Calculated properties

At the r2SCAN+rVV10 level, C32H28N10O4S2 (P-1) shows a nitrogen 2p occupation number per atom of 3.6, a mean energy of the filled nitrogen 2p states measured from the valence band edge of -4.56 eV, a sulfur 3p occupation number per atom of 1.5 and a mean energy of the filled sulfur 3p states measured from the valence band edge of -7.64 eV. At the r2SCAN+rVV10 level, europium scandium telluride (EuSc2Te4) (No. 10) shows a europium 5d occupation number per atom of 1.5, a europium 4f occupation number per atom of 6.9, a barycentre of the filled part of the Eu 4f band referenced to the Fermi energy of -0.21 eV, a scandium 3d occupation number per atom of 1.7, a barycentre of the filled part of the Sc 3d band referenced to the Fermi energy of -2.82 eV and a tellurium 5s occupation number per atom of 1.7. At the DFT-r2SCAN level, barium oxide (BaO2) (No. 15) shows a barium 5p occupation number per atom of 5.9, a mean energy of the filled barium 5p states measured from the valence band edge of -11.54 eV, an oxygen 2p occupation number per atom of 4.7 and a mean energy of the filled oxygen 2p states measured from the valence band edge of -3.09 eV. According to DFT-r2SCAN, rubidium sodium calcium fluoride (Rb3NaCa2F9) (No. 164) has a rubidium 4p occupation number per atom of 6.0, a barycentre of the filled part of the Rb 4p band referenced to the Fermi energy of -7.02 eV, a fluorine 2p occupation number per atom of 5.7 and a barycentre of the filled part of the F 2p band referenced to the Fermi energy of -0.76 eV. At the r2SCAN+rVV10 level, C19H14IN (P-1) shows an iodine 5p occupation number per atom of 4.9 and a mean energy of the filled iodine 5p states measured from the valence band edge of -2.53 eV. According to DFT-r2SCAN, zirconium ruthenium boride (Zr2RuB6) (No. 55) has a zirconium 4d occupation number per atom of 2.9, a barycentre of the filled part of the Zr 4d band referenced to the Fermi energy of -4.08 eV, a ruthenium 4d occupation number per atom of 7.1, a barycentre of the filled part of the Ru 4d band referenced to the Fermi energy of -3.87 eV, a boron 2p occupation number per atom of 2.5 and a barycentre of the filled part of the B 2p band referenced to the Fermi energy of -5.39 eV. According to r2SCAN+rVV10, C14H10BrN3 (No. 9) has a carbon 2p occupation number per atom of 2.7, a mean energy of the filled carbon 2p states measured from the valence band edge of -5.57 eV, a hydrogen 1s occupation number per atom of 0.7, a mean energy of the filled hydrogen 1s states measured from the valence band edge of -6.81 eV, a nitrogen 2p occupation number per atom of 3.4 and a mean energy of the filled nitrogen 2p states measured from the valence band edge of -4.99 eV. At the DFT-r2SCAN level, intermetallic IrAuIn3 (No. 3) shows an iridium 5d occupation number per atom of 8.2, a barycentre of the filled part of the Ir 5d band referenced to the Fermi energy of -2.42 eV, a gold 5d occupation number per atom of 9.6, a barycentre of the filled part of the Au 5d band referenced to the Fermi energy of -4.75 eV, an indium 5s occupation number per atom of 1.2 and a barycentre of the filled part of the In 5s band referenced to the Fermi energy of -5.59 eV. According to r2SCAN+rVV10, BaRuSnP (P4/nmm) has a tin 5p occupation number per atom of 3.0, a barycentre of the filled part of the Sn 5p band referenced to the Fermi energy of -2.55 eV, a phosphorus 3p occupation number per atom of 3.7 and a barycentre of the filled part of the P 3p band referenced to the Fermi energy of -4.30 eV. According to DFT-r2SCAN, lanthanum iron aluminum arsenide (La6Fe9Al4As) (No. 140) has an aluminum 3p occupation number per atom of 2.4, a barycentre of the filled part of the Al 3p band referenced to the Fermi energy of -2.64 eV, an arsenic 4s occupation number per atom of 1.6, a barycentre of the filled part of the As 4s band referenced to the Fermi energy of -10.74 eV, an arsenic 4p occupation number per atom of 3.8 and a barycentre of the filled part of the As 4p band referenced to the Fermi energy of -2.88 eV. At the DFT-r2SCAN level, La2Pd5Zn5 (Pmmm) shows a zinc 3d occupation number per atom of 10 and a barycentre of the filled part of the Zn 3d band referenced to the Fermi energy of -7.46 eV. According to r2SCAN+U, calcium cobalt iron oxide (Ca2CoFeO6) (No. 2) has a cobalt 3d occupation number per atom of 6.8, a barycentre of the filled part of the Co 3d band referenced to the Fermi energy of -5.28 eV, an iron 3d occupation number per atom of 5.6, a barycentre of the filled part of the Fe 3d band referenced to the Fermi energy of -6.03 eV, an oxygen 2p occupation number per atom of 5.1 and a barycentre of the filled part of the O 2p band referenced to the Fermi energy of -2.84 eV.